First-principles data

CH3OH* → CH2OH* + H* on Ir(211) precovered with 12.8 F/nm², surface cell area 1.09 nm² | RPBE//rev-vdW-DF2 (remark: any barrier to entering the layer is left out) | TS energy vs. gas-phase reactant -0.12 eV